First-principles data

* MoReS4 in C2/m, 2D sheet, 1 layer thick: PET-OMAD-S (machine-learned potential) (remark: doubtful: it includes the strain energy of another functional's geometry) energy of formation -0.68 eV/atom
* ZnSc2O4 in R3m: PBEsol energy of formation -2.97 eV/atom
* chalcopyrite CuGaS2: PBE+D3(BJ) energy of formation -0.65 eV/atom
* Rb4Au7Sn2 in R-3m: PBEsol energy of formation -0.29 eV/atom
* HfNbVTiO8 in Pmmm: PBE (remark: doubtful: it includes the strain energy of another functional's geometry) energy of formation -2.80 eV/atom
* InGa2B2P5 in I-4m2: PBE+D3(BJ) (remark: doubtful: it includes the strain energy of another functional's geometry) energy of formation -0.12 eV/atom
* GeSiCSn in R3m: r2SCAN energy of formation 0.34 eV/atom
* Ag2ClBr in R-3m: PET-MAD-S 1.6 (machine-learned potential) energy of formation -0.59 eV/atom
* Ga2AlInO6 in R3: revPBE (remark: doubtful: it includes the strain energy of another functional's geometry) energy of formation -1.83 eV/atom
* Ba3Pd6P3Sb2As in Cm: LAK (remark: doubtful: it includes the strain energy of another functional's geometry) energy of formation -0.72 eV/atom
* LiRuIn2 in Fm-3m: PET-MAD-S 1.6 (machine-learned potential) energy of formation -0.22 eV/atom
* Mn3Fe4 in R-3m: PBEsol energy of formation 0.07 eV/atom
* WMoSi4 in P21/m: PBEsol energy of formation -0.52 eV/atom
* Ba4ScSbTa2O12 in P4/mmm: r2SCAN (remark: doubtful: it includes the strain energy of another functional's geometry) energy of formation -3.03 eV/atom
* Sr3Cd2InAl6Sb3 in P31m: PBE+rVV10L (remark: doubtful: it includes the strain energy of another functional's geometry) energy of formation -0.14 eV/atom
* La3In in Fm-3m: PET-MAD-S 1.6 (machine-learned potential) energy of formation -0.28 eV/atom
* hexagonal GaTe: PBE+D3(BJ) energy of formation -0.30 eV/atom; vs experimental value: GaTe (C2/m): formation enthalpy -78 kJ/mol, or -0.40421 eV/atom (298 K, calorimetry)
* LuAlO3 in R3c: PBE+D3(BJ) (remark: doubtful: it includes the strain energy of another functional's geometry) energy of formation -3.29 eV/atom
* ScSbSTe2 in R3m: r2SCAN+rVV10 energy of formation -0.93 eV/atom
* Hf5Te4 in I4/m: PBE energy of formation -0.64 eV/atom
* Si5C3Ge2 in I-4m2: MACE-MPA-0 (machine-learned potential) (remark: doubtful: it relaxed to a cell whose proportions differ from the given one's by over 8%) energy of formation 0.10 eV/atom
* HfTaNbN3 in Cm: PBE energy of formation -1.30 eV/atom
* Al3InSb2Bi2 in Fmm2: PBE+D3 (remark: doubtful: it includes the strain energy of another functional's geometry) energy of formation 0.06 eV/atom
* PtAsF in P3m1: LDA (remark: doubtful: it includes the strain energy of another functional's geometry) energy of formation -0.80 eV/atom
* IrCoGe2 in P21: PBE (remark: doubtful: it includes the strain energy of another functional's geometry) energy of formation -0.16 eV/atom
* NbPt2Al3 in Pmc21: PBE energy of formation -0.65 eV/atom
* H4MgCdO4 in C2/m: LDA (remark: doubtful: it includes the strain energy of another functional's geometry) energy of formation -1.61 eV/atom
* B2 LuAu in Pm-3m: PET-MAD-S 1.6 (machine-learned potential) energy of formation -0.92 eV/atom
* SrCaTiSnO6 in Pmmm: PBEsol energy of formation -2.74 eV/atom
* In4AlGaP6 in P1: PET-OMAD-S (machine-learned potential) energy of formation -0.28 eV/atom
* CrMoCN in P3m1: r2SCAN (remark: doubtful: it includes the strain energy of another functional's geometry) energy of formation -0.22 eV/atom
* ScAuSi in P-62m: PBE energy of formation -0.76 eV/atom